First-principles data

Task: estimate the r²SCAN+rVV10 result for KP2 in Fd-3m (remark: doubtful).
Answer: density of states N(E) averaged over approximately EF ± 0.4 eV 0.575 states/eV per atom

Q: What does r²SCAN give for a B-for-C substitution (BC) in Ta3C2Si in P6_3/mmc (6.25% B-doped)?
A: The density of states N(E) averaged over approximately EF ± 0.4 eV is 0.417 states/eV per atom.

Q: What does LDA give for a Hf-for-Ti substitution (HfTi) in TiW in Cmmm (25% Hf-doped)?
A: The density of states N(E) averaged over approximately EF ± 0.4 eV is 1.185 states/eV per atom.

Task: estimate the r²SCAN result for neutral antisite Ru on the Hf sublattice (RuHf) in SrHfRu2Si2 in P4mm (supercell of 24 atoms).
Answer: density of states N(E) averaged over approximately EF ± 0.4 eV 0.583 states/eV per atom

Q: What does WC+SOC give for CsScBr3 in Pm-3m?
A: The density of states N(E) averaged over approximately EF ± 0.4 eV is 0.531 states/eV per atom.

Q: What does r²SCAN give for Co3NiSi8 in I4/mmm?
A: The density of states N(E) averaged over approximately EF ± 0.4 eV is 0.236 states/eV per atom.

Task: estimate the LDA result for ordered Zr0.5Ti0.5N in P4/mmm.
Answer: density of states N(E) averaged over approximately EF ± 0.4 eV 0.390 states/eV per atom

Task: estimate the PBE result for an Al-for-Ge substitution (AlGe) (next to 2 Ge, 2 Ni and 4 Pd) in PdNiGeSi in Pm (1-in-8 replacement).
Answer: density of states N(E) averaged over approximately EF ± 0.4 eV 0.284 states/eV per atom